Calculated properties

formula & space group & system & functional & remark & result \\
\hline
rutile-type NiF$_2$ & - & - & MS-B86bl & not the ground state & electron effective mass m* 2.16 m_e \\
HSbSe2 & C2/m & - & HSE06+D3 & - & atomic volume 24.2 Å^3/atom \\
triclinic Mg$_2$MnN$_3$ & P$\bar{1}$ & -3% [001] uniaxial strain & HSE06 & - & highest spin moment of any atom 1.687 μB \\
Na6CdSn2 & C2/m & at 4 GPa & LDA & - & mean density of states in a window of roughly ±0.2 eV centred on E$_F$ 0.178 states/eV per atom \\
tetragonal MnZnCu$_2$Te$_4$ & P$\bar{4}$2m & - & PBEsol+DMFT & not the ground state & calculated energy gap 0.00 eV \\
triclinic AgAu$_3$O$_4$ & P$\bar{1}$ & P$\bar{1}$ ordering, 43% unlike pairs & r2SCAN & - & length of lattice vector a 6.919 angstrom; b-axis lattice constant 6.766 angstrom; c-axis lattice parameter 6.660 angstrom; ρ$_{calc}$ 10.20 g/cm³; nearest-neighbor distance averaged over all atoms 2.013 angstrom \\
monoclinic Mn$_2$PtNi$_6$ & C2/m & - & AM05 & doubtful: it includes the strain energy of another functional's geometry & formation energy -0.04 eV per atom \\
trigonal SnPt$_3$Te$_8$ & P$\bar{3}$m1 & +2% (0001) biaxial strain, out-of-plane dimension fixed & r2SCAN+D3(BJ) & - & mean density of states in a window of roughly ±0.4 eV centred on E$_F$ 0.367 states/eV per atom; energy difference ΔE with respect to the unstrained lattice 11.39 meV atom⁻¹; direction-averaged in-plane stress σ$_{ip}$ (positive for tension) 3.329 GPa \\
hexagonal Sr$_2$Au$_2$PAs & P$\bar{6}$m2 & - & GAM & without LO-TO splitting & highest optical phonon frequency at Γ 151 cm^-1 \\
hexagonal PuAu$_5$ & P6/mmm & - & PET-OMat-S (machine-learned potential) & - & atomic volume 21.1 Å^3/atom \\
K2TaNbO6 & R3m & - & PBEsol & - & atomic volume 12.7 Å^3/atom \\
tetragonal AgGa$_2$PSe$_2$ & I$\bar{4}$m2 & (001) plane strained biaxially by +1% & HSE06 & - & atomic volume 23.6 Å^3/atom \\
tetragonal CrV$_3$ & P4/nmm & - & r2SCAN & without LO-TO splitting & highest optical phonon frequency at Γ 321 cm^-1 \\
Cd3MnTe4 & R3m & - & HSE06 & - & atomic volume 34.7 Å^3/atom \\
trigonal TiMo$_3$Si$_2$C$_6$ & P3m1 & - & MACE-MPA-0 (machine-learned potential) & - & atomic volume 12.0 Å^3/atom \\
Cu3Au-type Ni$_3$Sn & - & -2.4% [001] uniaxial strain & PBEsol & doubtful: the average over energy may be far from the value at the Fermi level itself, and can even change the other way & mean density of states in a window of roughly ±0.2 eV centred on E$_F$ 0.667 states/eV per atom \\
cubic WCu$_7$ & Fm$\bar{3}$m & - & PBEsol & - & ν$_{VRH}$ 0.351; speed of sound (longitudinal, polycrystalline) 4.901 km/s; transverse sound velocity v$_t$ of the polycrystalline aggregate 2.349 km/s; Θ$_D$ (elastic) 342.3 K \\
MgMoF6 & Fm-3m & - & MACE-MPA-0 (machine-learned potential) & - & atomic volume 16.3 Å^3/atom \\
orthorhombic Li$_2$CdGeSe$_2$Te$_2$ & Fmm2 & - & OFR2 & - & calculated energy gap 0.75 eV \\
WMo2Ru2 & I4mm & - & PET-OMat-S (machine-learned potential) & without LO-TO splitting & highest optical phonon frequency at Γ 237 cm^-1 \\
orthorhombic Cd$_2$HgZnSeTe$_3$ & Pmm2 & - & TASK & - & harmonic average of the effective mass of holes over crystal directions 0.247 m_e \\
rhombohedral KLi$_2$LaCl$_6$ & R3 & - & PBEsol & - & formation energy -2.10 eV per atom \\
orthorhombic MgSn$_2$As$_2$ & Cmc2$_1$ & -1% [100] uniaxial strain & HSE06 & - & calculated energy gap 0.00 eV \\
orthorhombic Ta$_2$Cu & Fmmm & - & WC & - & mean density of states in a window of roughly ±0.2 eV centred on E$_F$ 0.730 states/eV per atom; mean Fermi velocity ⟨v$_F$⟩ 4.790 10⁵ m/s \\